Simulation summary

r2SCAN predicts that cubic GaSb (space group #216) (isotropic in-plane tensile strain, (100) orientation, out-of-plane lattice spacing optimized) has a strain normal to the plane (at 0.8% biaxial strain) of -0.7 %, a strain normal to the plane (at 2% biaxial strain) of -1.7 %, a strain normal to the plane (at 4% biaxial strain) of -3.5 %, a strain normal to the plane (at 6% biaxial strain) of -5.3 %, a strain normal to the plane (at 8% biaxial strain) of -7.3 % and a strain normal to the plane (at 10% biaxial strain) of -9.4 %.
G0W0@ωB97X-D3(BJ)//ωB97X-D3(BJ) gives gaseous SeCl4 (name: selenium tetrachloride) a binding energy of occupied level 7 (counted from the highest, with levels of like energy grouped) of 15.8 eV and a binding energy of occupied level 8 (counted from the highest, with levels of like energy grouped) of 16.6 eV.
HSE06 gives Fe incorporated on the C sublattice in 4H-SiC (4H, k-site C, charge state +1, 1 unpaired spin, Fe displaced off the site, resembling an interstitial next to a vacancy) (remark: from a small supercell, whose images affect the defect strongly) a distance from Fe to Si (the 4th nearest Si among the neighbors of Fe and of its starting site) of 2.78 Å and a stretching force constant between Fe and Si (the 4th nearest Si among the neighbors of Fe and of its starting site) of -1.7 eV/Å².
HSE06 gives a W–Si defect pair (W$_\text{Hf}$–Si$_\text{Hf}$) in ZrHfO$_{4}$ (space group #7) (polar orthorhombic phase, Hf and Zr in alternate (001) planes, charge -1, spin 3/2, about C1 symmetry, nucleus: Zr with 7 O at 2.05 to 2.28 Å, 3.42 Å from the atom with the most spin) (remark: hardly checked against measurements for such a metal; the isotropic part is numerically unsure by about 3 MHz; the isotropic part lacks core polarization) an isotropic ⁹¹Zr hyperfine coupling a of -4.38 MHz.
binary-encounter-Bethe (BEB) theory on G0W0 levels//ωB97X-D3(BJ) gives gaseous Si(CF3)3 (name: tris(trifluoromethyl)silicon) (remark: not checked against measurements) an electron-impact ionization rate coefficient (Maxwellian electrons, kT = 2 eV) of 7.5e-17 m³/s, an electron-impact ionization rate coefficient (Maxwellian electrons, kT = 3 eV) of 9.2e-16 m³/s, an electron-impact ionization rate coefficient (Maxwellian electrons, kT = 5 eV) of 9.2e-15 m³/s and an electron-impact ionization rate coefficient (Maxwellian electrons, kT = 10 eV) of 7.1e-14 m³/s.
r2SCAN predicts that C_i near the Al$_{2}$O$_{3}$/4H-SiC(0001) interface (3.1 Å deep in amorphous Al$_{2}$O$_{3}$, counted from interface 1 (Si face (0001) of 4H-SiC), coordinated by 1 Al and 2 O at charge +2, by 4 Al at charge -4) (remark: one site in one model; includes a wider rearrangement of the stack; the defect moves or rebonds away from this site; not converged with the cell's size; its depth differs with its charge; the same calculation in HSE06 missed its lab check) has a transition level above valence band of 4H-SiC (-3/-4) of 1.89 eV.
r2SCAN ΔSCF on r2SCAN+rVV10 geometries gives an O atom (in C10H26MoN3O; bonded to H and Mo; accepting 2 H bonds from O, donating an H bond to O) of the adsorbed product of the step O-Mo(NtBu)2(NMe2)* + H2O → O-Mo(NtBu)(NHtBu)(NMe2)(OH)* (earlier: Mo(NtBu)2(NMe2)2 binds at O-H and loses NMe2 as HNMe2) on α-cristobalite SiO$_{2}$ (101) with silanol number α$_{OH}$ = 4.9 nm⁻² (single silanols) (at a coverage of 0.61/nm²) (remark: its lab check passed, but had no case like this; the product may have lower forms) a core-level O 1s binding energy (from the vacuum level of the adsorbate-free surface, calibrated to one measured line) of 536.43 eV, a core-level O 1s binding-energy shift (relative to the substrate's own line) of -1.55 eV, an initial-state part of the O 1s shift (relative to the substrate's own line) of -0.87 eV and a final-state (screening) part of the O 1s shift (relative to the substrate's own line) of -0.68 eV.
rev-vdW-DF2 predicts that Zr(C2H4)Cp2Cl adsorbed on Al-terminated D023-ZrAl3(110) has a shortest bond from adsorbate C to surface Al of 2.08 Å, a shortest bond from adsorbate Cl to surface Al of 2.38 Å, a longest Zr-C bond length within the adsorbate of 2.56 Å, a longest C-C bond length within the adsorbate of 1.49 Å and a Zr-Cl bond length within the adsorbate of 2.73 Å.
rev-vdW-DF2 predicts that the band of the bend of SiH bonded to three Si (4 modes per cell) beside the reacting site before the step SiH2Cl2(g) → SiH2Cl* + Cl* (at two bonded surface atoms (bare Ge and bare Ge)) on otherwise H-covered Si(110) (1.3 nm² cell) (remark: not checked against measurements) has an infrared intensity (per cell, field normal to the surface) of 1.6 km/mol.
TASK on r2SCAN geometries gives selenium-doped 4H-SiC (P6_3mc) containing 1.3×10²¹ cm⁻³ of substitutional Se_C (2.78% of that sublattice) (periodic array of neutral dopants, hexagonal site beside 4 Si, at the undoped r2SCAN lattice, site symmetry m, no SOC) (remark: not checked against measurements; another form is close in energy, and other methods may prefer it) a band velocity relative to the undoped band's (corrected for the array's band folding, conduction band, at the level that one electron per dopant would reach) of 0.80, a spectral weight kept by the unfolded band (conduction band, at the level that one electron per dopant would reach) of 66 %, a share of the band on Se (conduction band, at the level that one electron per dopant would reach) of 3.6 % and a share of the band on the replaced atom before doping (conduction band, at the level that one electron per dopant would reach) of 0.6 %.
PBEsol gives Ge migration by the interstitial mechanism in ZrSiO4 (space group I41/amd) (path: the lowest for long-range travel along one line, charge +4) (remark: depends on the cell's size; not checked against measurements) a migration barrier of 0.99 eV.
rev-vdW-DF2//r2SCAN+rVV10 predicts that F-bearing a-HfO$_{2}$ + 6.7 HF(ads)/nm² in a rearranged geometry (1.20 nm² surface cell) (remark: a rebuilt layer, which a real surface needn't reach; one patch of a glass that a learned potential made) has a shift of the vacuum level from the unmodified surface (against the potential deep in the slab) of -0.36 eV.
optB88-vdW//rev-vdW-DF2 gives Hf(N(CH$_{3}$)$_{2}$)3(Cp)* → Hf(N(CH$_{3}$)$_{2}$)3* + (Cp)* on the Hf/N-terminated HfN(100) surface (remark: the same calculation in rev-vdW-DF2 missed its lab check; a much lower path may exist; only an estimate, as no saddle converged) an activation barrier from the adsorbed reactant of 1.28 eV and an energy of the transition state relative to the gas-phase reactant of -1.37 eV.
optB88-vdW on rev-vdW-DF2 geometries gives an ordered monolayer of the aminosilane C15H36N2Si (O-H* + R-SiMe2(NMe2) → O-SiMe2R* + HNMe2, R = 11-aminoundecyl) on hydroxyl-covered (0001) plane of α-phase Al$_{2}$O$_{3}$ with 15.3 × 10¹⁴ bridging OH groups per cm² (molecular coverage 2.04 nm⁻², 2 per periodic cell) (remark: this kind of calculation missed its lab check; such changes were mostly too negative) a change in work function on coating (the step in the vacuum level, with no band bending) of 0.09 eV.
transition-state theory on PBEsol predicts that a single Au adatom at an A step (with a square microfacet) of Rh(111) (remark: the same calculation in r2SCAN+rVV10 missed its lab check on barriers) has a rate per path of descending the step by a hop (25 °C) of 1e+07 s⁻¹, a rate per path of descending the step by a hop (100 °C) of 1.1e+08 s⁻¹, a rate per path of descending the step by a hop (250 °C) of 1.5e+09 s⁻¹ and a rate per path of descending the step by a hop (400 °C) of 6.7e+09 s⁻¹.
RPBE//rev-vdW-DF2 gives SiH$_{2}$F$_{2}$ on Si-terminated Mo$_{5}$Si$_{3}$(110) (remark: the same calculation in rev-vdW-DF2 missed its lab check) an adsorption energy (negative if bound) of -0.56 eV and a formation energy (against HF(g), SiH4(g) and H2(g)) of -2.78 eV.
DD-r2SCAN predicts that Cl on O's site in monoclinic ZrO2 (space group P21/c) (on the O site with 3 Zr neighbours at a mean 2.09 Å, net spin 1 μB at charge 0 and 0 μB at charge -1) (remark: a lower electronic state was found; such barriers missed their lab check, and real ones can be far lower) has a classical capture barrier from the configuration-coordinate curves (electron capture at charge 0) of 0.01 eV and a Marcus capture barrier (electron capture at charge 0) of 0.02 eV.
r2SCAN+rVV10 predicts that a (V_S + 2H) defect near the interface of amorphous SiO$_{2}$ with a MoS$_{2}$ monolayer (distance to interface 1 = 1.5 Å, in 1L-MoS$_{2}$) (remark: one site in one model; not checked against measurements) has a binding energy (positive if bound) relative to 2 separate atoms of interstitial H 0.4 Å into the monolayer MoS2 (Fermi level at the VBM of monolayer MoS2) of 1.03 eV and a binding energy (positive if bound) relative to 2 separate atoms of interstitial H 0.4 Å into the monolayer MoS2 (Fermi level at mid-gap of monolayer MoS2) of 2.04 eV.
r2SCAN+rVV10//rev-vdW-DF2 predicts that HCHO/Ru(0001) precovered with cod at a density of 1.3 nm⁻² (1.59 nm² cell, cod: 1,5-cyclooctadiene) (remark: the same calculation in rev-vdW-DF2 missed its lab check on clean surfaces) has an adsorption energy (negative if bound) of -1.65 eV.
optB88-vdW//rev-vdW-DF2 predicts that NH$_{3}$* + O* → NH$_{2}$* + OH* over the Mo/Si-terminated (110) face of tetragonal MoSi$_{2}$ (remark: the same calculation in rev-vdW-DF2 missed its lab check) has an activation barrier from the separately adsorbed reactants of 1.01 eV.
RPBE//rev-vdW-DF2 gives Ni(CH$_{3}$)Cl(ads) → NiCl(ads) + CH$_{3}$(ads) on NiAl(100) with Al termination (remark: the saddle has no imaginary mode on a rigid slab) an activation barrier from the adsorbed reactant of 0.45 eV.
HSE06 on r2SCAN geometries predicts that an O atom (bonded to 2 Ga and 2 Zn; 3.50 Å from the defect) at an O vacancy (charge 0; the missing O was bonded to 1 In, 1 Ga and 2 Zn; nearest metals In at 1.5 Å, Zn at 1.8 Å, Ga at 2.0 Å, Zn at 2.5 Å and Ga at 3.6 Å) in a-InGaZnO (In:Ga:Zn = 1:3:2) (remark: such values missed their lab check; a learned potential made the glass) has a quadrupole coupling C_Q of ¹⁷O of 1.78 MHz.
r2SCAN gives chromium interstitial in hydrogenated silicon nitride glass (SiN:H), 20 at.% hydrogen (in charge state +1, E$_{F}$ = (E$_{VBM}$ + E$_{CBM}$)/2, averaged over the most favourable site per cell) (remark: not checked against measurements; the glass is a bond-switching model; the guest binds to a flaw of the glass in some cells) a solution energy (against bulk Cr) of 1.36 eV and a solution energy (against a free Cr atom) of -2.13 eV.
PBE0-D3(BJ) on r2SCAN+rVV10 geometries gives the reaction Si-Si + NH3 → Si-NH2 + H-Si of one molecule with one Si-Si bond in silicon-rich hydrogenated amorphous silicon nitride (SiN:H) with 13% H (modelled as Si52N56H16) (at one 2.37 Å bond picked for a low product, with the attacked Si bonded to 3 N and 1 Si, and the leaving Si to 3 N and 1 Si at angles of 98°, 98° and 117° to the bond) (remark: not checked against measurements; the glass is a bond-switching model; other bonds change too) an energy of the molecule beside the bond before it reacts (relative to the free gas and the empty glass) of 1.00 eV.
r2SCAN+rVV10 gives a C atom (in CH3; bonded to 3 H, and to Si of the surface) of reacted AlMe3 (split into C2H7AlO (with OH from the slab, with no bond to the surface) and CH3 (on Si)) on Si$_{0.5}$Ge$_{0.5}$(100) with every Si–Ge dimer saturated by OH (on Si) and H (on Ge), adjacent dimers in a row oppositely oriented (at a coverage of 0.82/nm²) (remark: one random arrangement of the alloy; other products may be lower) a bond length C-H of 1.09 Å, a bond length C-Si (to the surface) of 1.89 Å and a height above the adsorbate-free surface's top heavy atom of 0.2 Å.
rev-vdW-DF2 predicts that a layer of atomic N on the Mo(100) surface (10.1 × 10¹⁴ N atoms/cm²) (remark: this method missed its lab check on pure metals) has a mean adsorption energy per N atom (N taken from gaseous NH3 minus 3/2 H2, negative if exothermic) of -1.22 eV.
ωB97X-D3(BJ) predicts that the gas-phase oxidative addition Ru(C2H5)Cp(CO) + HBr → RuH(C2H5)CpBr(CO) (remark: a species has a lower, rearranged form) has a Br-H distance (broken bond, in the product) of 2.48 Å, a Br-H Mayer bond order (broken bond, in the product) of 0.02, a Ru-Br distance (new bond in the product) of 2.50 Å, a Ru-Br Mayer bond order (new bond in the product) of 0.87, a Ru-H distance (new bond in the product) of 1.57 Å and a Ru-H Mayer bond order (new bond in the product) of 0.77.
ωB97X-D3(BJ) gives the vapor-phase ligand metathesis of GaH$_{2}$(C$_{2}$H$_{5}$) with SiH$_{4}$ giving GaH$_{3}$ and SiH$_{3}$CH$_{2}$CH$_{3}$ an activation entropy at 298 K and 1 bar (from separated reactants, singlet path) of -157.0 J/(mol K) and a zero-point contribution to the activation enthalpy (from separated reactants, singlet path) of 12.2 kJ/mol.
r2SCAN gives the O-site Cl dopant in low-density a-InGaZnO$_{4}$ (5.53 g/cc) (charge +1, as a chloride ion, with Cl bonded to In at 2.49 Å, Zn at 2.74 Å) (remark: a learned potential made the glass) a highest harmonic wavenumber of the defect's atoms, with the host held of 262 cm-1 and a Bader charge of that Cl of -0.69 e.
HSE06 on r2SCAN geometries gives an O atom (bonded to 3 Ga at 1.87 to 1.91 Å) in a-InGaZnO (In:Ga:Zn = 2:3:1) (quenched, defect-free, sample ID 3) (remark: such values missed their lab check; a learned potential made the glass) a quadrupole coupling C_Q of ¹⁷O of 6.28 MHz.
RPBE gives S diffusion along the Σ17 (410)[001] symmetric tilt grain boundary in fcc Cu (remark: the same calculation in r2SCAN missed its lab check) a migration barrier of the pair of substitutional S and a vacancy on Cu sites (along [001]) of 0.72 eV, a migration barrier of the pair of substitutional S and a vacancy on Cu sites (along [1-40]) of 1.15 eV and a migration barrier of the S interstitial or interstitialcy (along [001]) of 0.34 eV.
ωB97X-D3(BJ) gives the gas-phase abstraction ScCp2Cl + SiH3 → ScCp2 + SiH3Cl a reaction entropy at 298 K and 1 bar of 4.0 J/(mol K) and a zero-point contribution to the reaction enthalpy of 1.9 kJ/mol.